r2SCAN gives a Si dangling bond (backed by two O and one Si) with Al in place of the Si near the interface of SiO2 on Si(110) (depth in a-SiO2 = 1.4 Å, relative to interface 1) (remark: one site in one model; shallow levels aren't counted) a stable charge state throughout the Si band gap of 0.00 e.